First-principles data

formula & case & method & remark & result \\
\hline
alpha-quartz silicon dioxide & germanium-on-silicon substitution next to an oxygen interstitial, charge -1, spin 1/2, about C1 symmetry, nucleus: O with 1 Si at 1.70 Å and 1 Ge at 1.91 Å, part of the defect and with the most spin & HSE & - & integrated p spin density inside the atomic PAW sphere 0.472 electrons \\
amorphous InGaZnO4 & Ga atom (with a share of the trapped electrons; neighbours O at 1.85, 1.86 and 1.93 Å; nearest metal In at 2.73 Å; 1.71 Å from the defect) at an O vacancy (charge 0; the missing O was bonded to 2 In and 1 Ga; nearest metals In at 1.4 Å, Ga at 1.7 Å, In at 2.2 Å, Ga at 3.7 Å and Ga at 3.7 Å) & LAK ΔSCF on r²SCAN geometries & not checked against measurements; a learned potential made the glass & ΔBE(Ga 2p) relative to the Ga mean in the defect-free film -0.05 eV \\